[r²SCAN+rVV10, without spin-orbit coupling, over all directions] orthorhombic MoO12Te3Y2 (space group Pnma): electron effective mass = 2.22 electron masses
[r²SCAN, without spin-orbit coupling, over all directions] triclinic O12Y4Zr3 (space group P-1): electron effective mass = 1.75 electron masses
[HSE06 with spin-orbit coupling where it matters, over all directions] orthorhombic Ag2GeS4Sr (space group I222): electron effective mass = 0.27 electron masses
[r²SCAN, without spin-orbit coupling, over all directions] beta-CSi: electron effective mass = 0.30 electron masses; vs lab value: electron mass 0.31 m_e (zincblende)
[r²SCAN, without spin-orbit coupling, over all directions] trigonal MgO6Sb2 (space group P-31m): electron effective mass = 0.34 electron masses
[DFT-r2SCAN] tetragonal GeSe2 (space group I-42d): electron effective mass = 0.93 electron masses
[r²SCAN, without spin-orbit coupling, over all directions] cubic BAs (space group F-43m): electron effective mass = 0.30 electron masses
[HSE06 with spin-orbit coupling where it matters] monoclinic P2Se5 (space group P2_1/c): electron effective mass = 1.77 electron masses
[HSE06 with spin-orbit coupling where it matters] rhombohedral BiSSbTe2 (space group R3m): electron effective mass = 0.19 electron masses
[HSE06 with spin-orbit coupling where it matters, over all directions] monoclinic AuGaSe3Zn (space group Cm): electron effective mass = 0.08 electron masses
[r²SCAN, without spin-orbit coupling, over all directions] monoclinic O8TiW2 (space group C2/c): electron effective mass = 1.81 electron masses
[HSE06 with spin-orbit coupling where it matters, over all directions] trigonal CaGaGeH (space group P3m1): electron effective mass = 0.27 electron masses